## Nb2N3 (space group Pnma)
revTPSS results
formation energy per atom: -1.0 eV atom⁻¹